First-principles data

Compound; Theory; Remark; Thermochemical threshold energy at 0 K [eV]
gas-phase dissociative electron attachment e⁻ + MoMeF → MoF⁻ + CH3; PBE0-D3(BJ)//ωB97X-D3(BJ); "not checked against measurements; a ground state's spin is unsure"; 1.76
the gas-phase dissociative electron attachment e⁻ + PMe2(NHtBu) → PMe(NHtBu) + CH3⁻; PBE0-D3(BJ)//ωB97X-D3(BJ); not checked against measurements; 2.92
gas-phase dissociative ionization e⁻ + Si(O)Me → SiO + CH3⁺ + 2 e⁻; ωB97M-V//ωB97X-D3(BJ); not checked against measurements; 10.59
gas-phase ion-pair formation e⁻ + InMe(OtBu) → InMe⁺ + OtBu⁻ + e⁻; B2GP-PLYP-D3(BJ)//ωB97X-D3(BJ); not checked against measurements; 7.50
the gas-phase dissociative electron attachment e⁻ + PO2(OH) → PO(OH) + O⁻; PBE0-D3(BJ)//ωB97X-D3(BJ); not checked against measurements; 3.55
dissociative electron capture by gaseous WH₂F₄ to give WH₂F₃ + F⁻; PBE0-D3(BJ)//ωB97X-D3(BJ); not checked against measurements; 1.56
the gas-phase dissociative electron attachment e⁻ + HOI → OH⁻ + I; CCSD(T)//ωB97X-D3(BJ); not checked against measurements; 0.23
gas-phase electron-impact dissociative ionization e + BH(OH)₂ → B(OH)₂⁺ + H + 2e; B2GP-PLYP-D3(BJ)//ωB97X-D3(BJ); not checked against measurements; 11.19